First-principles data

With HSE06, we obtain for In₂Al₄P₃As₃ (P3m1) a calculated minimum direct band gap of 2.313 eV.
With PBEsol, we obtain for Pb₃Hg₃SeTe₅ (Pmm2) a calculated minimum direct band gap of 0.627 eV.
Calculations on BaSe2S (Cc) with DD-PBE0+SOC yield a calculated minimum direct band gap of 2.782 eV.
With DD-PBE0, we obtain for Sn3GeO8 (P-4m2) (-1% biaxial strain in the (110) plane) a calculated minimum direct band gap of 4.385 eV.